DFT results

With r2SCAN, we obtain for Cu with Sn in solid solution (900 K) a grain boundary segregation free energy of -0.571 eV, a strongest segregation energy of -1.01 eV and a change in crystal volume due to one solute atom of 10.6 Å³.
Calculations on Cu with Sb in solid solution (500 K) with r2SCAN yield a grain boundary segregation free energy of -0.728 eV, a strongest segregation energy of -1.09 eV and a change in crystal volume due to one solute atom of 11.6 Å³.
With r2SCAN, we obtain for Ag with Sn in solid solution (550 K) a grain boundary segregation free energy of -0.148 eV, a strongest segregation energy of -0.277 eV and a change in crystal volume due to one solute atom of 5.85 Å³.
With r2SCAN, we obtain for W in Cu at 700 K a grain boundary segregation free energy of -0.338 eV, a strongest segregation energy of -0.516 eV and a change in crystal volume due to one solute atom of 5.81 Å³.
With r2SCAN, we obtain for Ag with Se in solid solution (500 K) a grain boundary segregation free energy of -0.366 eV, a strongest segregation energy of -0.624 eV and a change in crystal volume due to one solute atom of 5.09 Å³.
Calculations on Ni with O in solid solution (650 K) with r2SCAN yield a grain boundary segregation free energy of -1.44 eV, a strongest segregation energy of -1.78 eV and a change in crystal volume due to one solute atom of 12.3 Å³.
With r2SCAN, we obtain for Cu with Ti in solid solution (900 K) a grain boundary segregation free energy of -0.402 eV, a strongest segregation energy of -0.527 eV and a change in crystal volume due to one solute atom of 5.16 Å³.
With r2SCAN, we obtain for Ag with Ru in solid solution (750 K) a grain boundary segregation free energy of -0.059 eV, a strongest segregation energy of -0.045 eV and a change in crystal volume due to one solute atom of -2.79 Å³.
Calculations on Cu with Y in solid solution (550 K) with r2SCAN yield a grain boundary segregation free energy of -1.44 eV, a strongest segregation energy of -1.65 eV and a change in crystal volume due to one solute atom of 16.6 Å³.
Calculations on Al with Sr in solid solution (750 K) with r2SCAN yield a grain boundary segregation free energy of -1.58 eV, a strongest segregation energy of -2.55 eV and a change in crystal volume due to one solute atom of 25.8 Å³.
Calculations on Al with Ni in solid solution (400 K) with r2SCAN yield a grain boundary segregation free energy of -0.626 eV, a strongest segregation energy of -0.988 eV and a change in crystal volume due to one solute atom of -9.05 Å³.
With r2SCAN, we obtain for Cu with Mo in solid solution (500 K) a grain boundary segregation free energy of -0.455 eV, a strongest segregation energy of -0.563 eV and a change in crystal volume due to one solute atom of 5.63 Å³.
With r2SCAN, we obtain for Ni with Si in solid solution (600 K) a grain boundary segregation free energy of -0.337 eV, a strongest segregation energy of -0.420 eV and a change in crystal volume due to one solute atom of -0.400 Å³.
Calculations on Cu with Co in solid solution (500 K) with r2SCAN yield a grain boundary segregation free energy of -0.061 eV, a strongest segregation energy of -0.074 eV and a change in crystal volume due to one solute atom of 0.419 Å³.
With r2SCAN, we obtain for Ni with Ga in solid solution (600 K) a grain boundary segregation free energy of -0.233 eV, a strongest segregation energy of -0.244 eV and a change in crystal volume due to one solute atom of 2.24 Å³.
Calculations on Ni with Os in solid solution (600 K) with r2SCAN yield a grain boundary segregation free energy of -0.147 eV, a strongest segregation energy of -0.289 eV and a change in crystal volume due to one solute atom of 4.32 Å³.
Calculations on Cu with In in solid solution (550 K) with r2SCAN yield a grain boundary segregation free energy of -0.578 eV, a strongest segregation energy of -0.925 eV and a change in crystal volume due to one solute atom of 9.81 Å³.
With r2SCAN, we obtain for Ag with Nb in solid solution (400 K) a grain boundary segregation free energy of -0.106 eV, a strongest segregation energy of -0.136 eV and a change in crystal volume due to one solute atom of 2.10 Å³.
With r2SCAN, we obtain for Ni with Ca in solid solution (600 K) a grain boundary segregation free energy of -1.51 eV, a strongest segregation energy of -1.68 eV and a change in crystal volume due to one solute atom of 11.5 Å³.
Calculations on Ge in Ag at 750 K with r2SCAN yield a grain boundary segregation free energy of -0.226 eV, a strongest segregation energy of -0.431 eV and a change in crystal volume due to one solute atom of 0.09 Å³.
Calculations on Ni with Zr in solid solution (600 K) with r2SCAN yield a grain boundary segregation free energy of -1.10 eV, a strongest segregation energy of -1.24 eV and a change in crystal volume due to one solute atom of 9.91 Å³.
Calculations on Ag with O in solid solution (500 K) with r2SCAN yield a grain boundary segregation free energy of -0.425 eV, a strongest segregation energy of -0.703 eV and a change in crystal volume due to one solute atom of 13.2 Å³.
With r2SCAN, we obtain for Nb in Cu at 600 K a grain boundary segregation free energy of -0.705 eV, a strongest segregation energy of -0.826 eV and a change in crystal volume due to one solute atom of 8.15 Å³.
Calculations on Al with Hg in solid solution (600 K) with r2SCAN yield a grain boundary segregation free energy of -0.417 eV, a strongest segregation energy of -0.595 eV and a change in crystal volume due to one solute atom of 7.31 Å³.
Calculations on Cu with H in solid solution (600 K) with r2SCAN yield a grain boundary segregation free energy of -0.212 eV, a strongest segregation energy of -0.298 eV and a change in crystal volume due to one solute atom of 2.89 Å³.
With r2SCAN, we obtain for Al with Cr in solid solution (550 K) a grain boundary segregation free energy of -0.051 eV, a strongest segregation energy of -0.170 eV and a change in crystal volume due to one solute atom of -3.42 Å³.
Calculations on Cu with O in solid solution (800 K) with r2SCAN yield a grain boundary segregation free energy of -0.779 eV, a strongest segregation energy of -1.21 eV and a change in crystal volume due to one solute atom of 11.5 Å³.